r2SCAN + spin-orbit coupling predicts that electrons in BaLaAgSeS2 (Cmcm) has a thermoelectric power at 900 K and a carrier density of 1e+18 cm⁻³ of -634 μV/K, a thermoelectric power at 900 K and a carrier density of 1e+19 cm⁻³ of -436 μV/K, a thermoelectric power at 900 K and a carrier density of 1e+20 cm⁻³ of -242 μV/K and a thermoelectric power at 900 K and a carrier density of 1e+21 cm⁻³ of -79 μV/K.

r2SCAN gives γ-Nb4N3 (I4/mmm) an ωp of 5.5 eV, an rms Fermi velocity √⟨v_F²⟩ of 0.62 ×10⁶ m/s, a N_↑(EF) + N_↓(EF) of 0.35 per eV per atom, an electron–phonon mass-enhancement parameter λ of 0.88, a transport electron-phonon coupling constant of 1.21 and an energy below which phonons contribute 50% of the transport coupling constant λtr of 17 meV.

r2SCAN gives HfSrTeO₆ (P3̄1c, trigonal) (calculated at 300 K) a κL,a of 6.9 W/(m K), a κL,b of 6.9 W/(m K) and a lattice thermal conductivity along the c axis of 3.2 W/(m K).

r2SCAN+rVV10 and r2SCAN predicts that NbAg₃Se₄ (P4̄3m, cubic) has a ν of the strongest IR band of 281 cm-1, an IIR of the strongest band of 227 km/mol, a summed IR intensity ΣI_IR of 257 km/mol and a frequency of the highest polar LO mode of 286 cm-1.

r2SCAN gives Al₅Ba₃ (P6₃/mmc, hexagonal) an electron–phonon mass-enhancement parameter λ of 0.96, a Σλ_ν/λ for the three lowest phonon branches (ν = 1–3) of 13 %, a Tc of 5.9 K, an anisotropic superconducting transition temperature of 7.0 K, a Tc (McMillan) of 6.3 K and a Tc^AD of 6.7 K.

r2SCAN gives X1-Tm₂SiO₅ a maximum phonon frequency of 1072 cm-1, a zone-center wavenumber νLO of the highest longitudinal mode of 1066 cm-1, a ⟨ωph⟩ of 409 cm-1, an equivalent Debye temperature for the first phonon frequency moment of 785 K, a largest frequency gap in the phonon band structure of 215 cm-1 and a vibrational zero-point energy of 76.1 meV/atom.

r2SCAN predicts that AlInCu₂Se₄ (I4̄, tetragonal) has an average Cu vibrational frequency ωav of 113 cm-1, an average In vibrational frequency ωav of 123 cm-1, an average Al vibrational frequency ωav of 304 cm-1 and an average Se vibrational frequency ωav of 158 cm-1.

r2SCAN gives monoclinic Dy₂O₃ (remark: 4f levels left out) a constant-volume temperature coefficient of the bandgap at 300 K of -0.72 meV/K, a zero-point vibrational correction to the bandgap without lattice expansion of -498 meV and an electron-phonon renormalization of the band gap at 300 K (fixed lattice) of -611 meV.

HSE06 + spin-orbit coupling gives p-type conduction in SrRh₂Se₄O₁₂ (P2/m, monoclinic) a thermoelectric power at 900 K and a carrier density of 1e+18 cm⁻³ of 774 μV/K, a thermoelectric power at 900 K and a carrier density of 1e+19 cm⁻³ of 575 μV/K, a thermoelectric power at 900 K and a carrier density of 1e+20 cm⁻³ of 377 μV/K and a thermoelectric power at 900 K and a carrier density of 1e+21 cm⁻³ of 178 μV/K.

r2SCAN predicts that AlWB (Cmcm, orthorhombic) (remark: without LO-TO splitting) has a highest phonon wavenumber at q = 0 (without LO–TO splitting) of 749 cm-1.

r2SCAN and HSE06 predicts that half-Heusler PtGdSb has a ν of the strongest IR band of 151 cm-1, an IIR of the strongest band of 48.3 km/mol, a summed IR intensity ΣI_IR of 94.0 km/mol and a frequency of the highest polar LO mode of 153 cm-1.

HSE06 + spin-orbit coupling predicts that p-type conduction in RbF·H₂O (Pnma, orthorhombic) (remark: The holes are so heavy that they may hop rather than move in bands, which the calculation assumes) has a thermoelectric power at 300 K and a carrier density of 1e+18 cm⁻³ of 804 μV/K, a thermoelectric power at 300 K and a carrier density of 1e+19 cm⁻³ of 606 μV/K, a thermoelectric power at 300 K and a carrier density of 1e+20 cm⁻³ of 407 μV/K and a thermoelectric power at 300 K and a carrier density of 1e+21 cm⁻³ of 210 μV/K.